DFT results

r2SCAN0 predicts that BaClF (P213, #198) has a ΔH_f of -3.62 eV/atom.